First-principles data

the reaction cyclo[CH2CH2CH2CHCHCH]* → chd* + H* on Si-terminated C49-TiSi2(021) (axes a < c < b) (chd: 1,3-cyclohexadiene) was studied in optB88-vdW//rev-vdW-DF2 (remark: the same calculation in rev-vdW-DF2 missed its lab check; the surface itself rearranges), where its forward activation barrier from the adsorbed reactant equals 1.13 eV.
*CH2C(O)CHC(CH2)O → *CH2C(O)CHC(CH)O + *H over Ru(10-11) was studied in RPBE//rev-vdW-DF2, where its forward activation barrier from the adsorbed reactant equals 1.03 eV.